{"formula": "CH3NHC(ads) on Co(0001)", "xc": "rev-vdW-DF2", "Bader net charge Q_ads [e]": -0.27, "work function change upon adsorption at one adsorbate per 0.85 nm² [eV]": -1.11, "highest-frequency harmonic mode of the adsorbate [cm^-1]": 3433}
{"formula": "the aqueous cleavage of the Si-N bond of Si(NHSiH3)2F-NHSiH3 (a cluster model of silicon nitride) by NH3", "case": "3 further explicit waters, etchant at 1 mol/L, an alternative to the lowest path found, associative path", "xc": "ωB97M-V/SMD//B3LYP-D4", "remark": "this method missed its lab check; ωB97M-V's Si-N barriers are far below those from measured etch rates", "Gibbs free energy barrier at 25 °C (largest rise from the reactants or any preceding minimum) [kJ/mol]": 75.8}
{"formula": "W", "sg": "Im-3m", "case": "Pd on W's site", "xc": "RPBE", "remark": "the same calculation in PBEsol missed its lab check", "principal value of the isotropic elastic dipole tensor, P (positive = expansive) [eV]": -0.5}
{"formula": "bare Mo(110)", "case": "reaction Si(OH)(OtBu)3 → C12H27O4Si* + H* (by O-H scission; Si(OH)(OtBu)3 = tris(tert-butoxy)(hydroxy)silane), 1.12 nm² cell", "xc": "optB88-vdW//r2SCAN+rVV10", "remark": "r2SCAN+rVV10 missed its lab check on barriers; crowded by its periodic images; the adsorbed molecule has a nearly broken bond", "E_TS − E_IS, with the adsorbed state as initial state (IS) [eV]": 0.18}
{"formula": "gas-phase dissociative ionization e⁻ + AlCl(OEt) → Al(OEt)⁺ + Cl + 2 e⁻", "xc": "ωB97M-V//ωB97X-D3(BJ)", "remark": "not checked against measurements", "thermochemical reaction threshold ΔE(0 K) [eV]": 11.56}
{"formula": "vacuum-separated ZrO2 (001) slab containing 6 cation layers and constructed from the monoclinic structure (space group P21/c)", "case": "bare slab subjected to a biaxial strain of +1.5%", "xc": "r2SCAN+rVV10", "remark": "the same calculation in HSE06 missed its lab check; the k-mesh can miss a band edge", "ionisation potential from the bulk valence band maximum averaged over the two faces [eV]": 7.51}
{"formula": "Al0.25Ga0.75N grown pseudomorphically on GaN(0001)", "case": "Ga atom (bonded to 4 N at 1.95 to 1.96 Å; 1.6 Å into the Al0.25Ga0.75N from the interface at the Ga face (0001) of GaN) in a stack", "xc": "HSE06 ΔSCF", "remark": "atoms' shifts narrowly missed their lab check; one small model of the interface; the alloy is an ordered stand-in; includes this model's interface dipole", "E_B − ⟨E_B⟩ for Ga 2p (average taken inside the GaN) [eV]": 0.12}
{"formula": "gas-phase proton-transfer reaction RhCl3 + HCOOH → Rh(HCOO)Cl2 + HCl", "xc": "ωB97X-D3(BJ)", "H–O interatomic distance for the bond undergoing reaction in the second reactant [Å]": 0.97, "Mayer bond order (MBO) of the reactive H–O bond in the second reactant": 0.95}
{"formula": "cubic rhodium", "sg": "Fm-3m", "case": "O interstitial at the 1/2⟨110⟩ edge dislocation, 1/2⟨110⟩(111) slip system, dislocation line along ⟨112⟩, one defect every 9.3 Å along the dislocation", "xc": "PBEsol", "remark": "the same calculation in r2SCAN missed its lab check in other metals", "segregation energy to the dislocation, sign chosen so that positive means attraction [eV]": 1.43}
{"formula": "lone Cu ad-atom directly on ZrN(100), with no layer in between", "xc": "rev-vdW-DF2", "remark": "the same calculation in r2SCAN+rVV10 missed its lab check on metal adatoms; the program warned about an electronic state", "E_ad, free-atom reference (negative for exothermic adsorption) [eV]": -2.246}
{"formula": "AlN(0001) with 3/4 ML NH2 and 1/4 ML NH3 on the top-layer Al atoms", "case": "reaction N-H* + HfI4 → N-HfI3* + HI, 10 Pa gas pressure, 1.00 nm² cell", "xc": "transition-state theory on r2SCAN+rVV10", "remark": "this method missed its lab check on sticking probabilities; the adsorbed by-product has given its proton to another atom; the polar slab has an unscreened field", "log10 of the backward rate constant (s⁻¹) at 250 °C": 9.8}
{"formula": "Al/Ni-terminated NiAl(110): Al(Me-amd)(C2H5)2* -> Al(C2H5)2* + Me-amd*", "case": "Me-amd: N,N'-dimethylacetamidinate", "xc": "RPBE//rev-vdW-DF2", "remark": "the reactant is unbound in this method, so this means little", "forward activation barrier from the adsorbed reactant [eV]": 0.32}